{"formula": "SnSiGe2", "sg": "P-4m2", "case": "P substituting for Ge (next to 4 Si), 1 in 16", "xc": "HSE06", "calculated largest eigenvalue gap in the neighborhood of the Fermi level [eV]": 0.206, "calculated gap between the highest occupied and lowest unoccupied levels [eV]": 0.000}
{"formula": "YbCuSb", "sg": "P63/mmc", "xc": "r2SCAN+SOC", "remark": "doubtful", "DOS near E_F (about ±0.4 eV) [states/eV per atom]": 3.512}
{"formula": "A15 Nb3Au", "case": "As atom occupying a Nb lattice site, 1 in 24", "xc": "r²SCAN", "energy of substitution [eV]": -0.03}
{"formula": "BaTeS3", "sg": "Pnma", "case": "(001) surface, 16.5 Å film", "xc": "HSE06", "IP [eV]": 5.38}
{"formula": "Ti-Sn compound Ti3Sn", "sg": "#63", "case": "(010) face, 5.2 Å film", "xc": "r2SCAN+D3(BJ)", "E_vac − E_F [eV]": 4.28}
{"formula": "CaCu2GeSe4", "sg": "#121", "case": "(100) face, 9.1 Å film", "xc": "PET-MAD-S 1.6 (machine-learned potential)", "surface energy σ [J/m²]": 0.66}
{"formula": "Cr-Fe-Pd compound CrFePd6", "sg": "#123", "xc": "MACE-MPA-0 (machine-learned potential)", "E_form [eV/atom]": -0.10}
{"formula": "AcHO2", "sg": "P21", "case": "(100) surface, 4.2 Å film", "xc": "HISS", "CBM depth below vacuum [eV]": 1.10}
{"formula": "Mo2IrNiGe2 (molybdenum iridium nickel germanide)", "sg": "#115", "case": "(001) face, 6.3 Å film", "xc": "PBEsol", "net magnetization [μB per atom]": 0.34}
{"formula": "juangodoyite Na2CuC2O6", "sg": "#14", "case": "Li atom occupying a Na lattice site, 1 in 8", "xc": "r2SCAN+rVV10", "calculated largest eigenvalue gap in the neighborhood of the Fermi level [eV]": 2.772, "calculated gap between the highest occupied and lowest unoccupied levels [eV]": 1.517}
{"formula": "Ti2Sn3SSe9", "sg": "#8", "xc": "LDA", "DOS near E_F (about ±0.4 eV) [states/eV per atom]": 0.406}
{"formula": "YSiO", "sg": "#166", "case": "(11-20) face, 7.5 Å film", "xc": "PBEsol", "surface energy σ [J/m²]": 1.41}
{"formula": "Cr2GaC MAX phase", "sg": "P63/mmc", "case": "Sc substituting for Cr, 1 in 16", "xc": "TM", "remark": "doubtful", "DOS near E_F (about ±0.4 eV) [states/eV per atom]": 0.665, "spin polarization near the Fermi level [%]": 18.88, "total spin magnetic moment of the cell [μ_B]": 8.542, "maximum site-projected spin moment [μ_B]": 1.855}
{"formula": "Ru-Cu-Zn compound RuCuZn2", "sg": "#225", "case": "(110) face, 4.2 Å film", "xc": "r²SCAN", "E_vac − E_F [eV]": 4.44}
{"formula": "BiIn2Sb3Te9", "sg": "Cm", "xc": "vdW-DF-C09", "remark": "doubtful: it includes the strain energy of another functional's geometry", "E_form [eV/atom]": -0.18}
{"formula": "Mn-Fe-Pt-Ni compound Mn2Fe3Pt2Ni3", "sg": "#99", "case": "(110) face, 3.7 Å film", "xc": "PBEsol", "remark": "not the ground state", "surface energy σ [J/m²]": 2.32}